Computed values

Q: What does PBEsol give for AgScO2 in I41/amd?
A: The V/N is 12.3 Å3/atom.

Task: estimate the SevenNet-0 (machine-learned potential) result for Al1 As3 In5 N3 in Cm (remark: without LO-TO splitting).
Answer: highest Γ-point phonon frequency 554 cm⁻¹

Q: What does LDA give for La1 O3 Ti1 in P-3m1 (P = 10 GPa)?
A: The calculated band-gap energy is 0.00 eV.
Experiment gives La1 O3 Ti1 (phase not stated) at ambient pressure a band gap of 0.2 eV (Mott insulating phase, approximate).

Q: What does PBEsol give for Au2 Co1 Cu1 in C2/m ((100)-plane biaxial strain: +2%, cell clamped out of plane)?
A: The magnetization M is 0.43 μ_B/atom.